Nb4VRu (Cmmm, No. 65) by PBEsol => 589 nm reflectivity 66.63 %, refractive index at 589 nm 2.765, optical constant k at λ = 589 nm 4.355, refractive index at 193 nm 0.956, optical constant k at λ = 193 nm 2.670
La2OSe2 (100) (Cmc21, No. 36), 6.2 Å thick by LDA => CBM depth below vacuum 2.88 eV